DFT results

Task: estimate the PET-OMat-S+D3(BJ) (machine-learned potential) result for AuGaTe$_2$ [No. 122].
Answer: formation energy per atom -0.16 eV per atom

Q: What does MACE-MPA-0 (machine-learned potential) give for FePd$_7$ [No. 225]?
A: The formation energy per atom is -0.04 eV per atom.

Task: estimate the vdW-DF-cx result for Au2HgGeTe4 [I-42m] (remark: doubtful: it includes the strain energy of another functional's geometry).
Answer: formation energy per atom 0.04 eV per atom

Task: estimate the PBEsol result for MgFeO$_2$ [No. 141].
Answer: formation energy per atom -1.79 eV per atom

Q: What does HSE06 give for HfFeGa$_5$ [No. 123]?
A: The formation energy per atom is -0.15 eV per atom.

Task: estimate the r²SCAN+D3(BJ) result for strontium metavanadate (SrV$_2$O$_6$) [No. 12].
Answer: formation energy per atom -2.80 eV per atom

Q: What does HSE06 give for PdCu2Sn2 [P-6m2] (remark: doubtful: it includes the strain energy of another functional's geometry)?
A: The formation energy per atom is -0.22 eV per atom.

Q: What does rSCAN give for RbIrSe$_2$ [No. 166] (remark: doubtful: it includes the strain energy of another functional's geometry)?
A: The formation energy per atom is -0.72 eV per atom.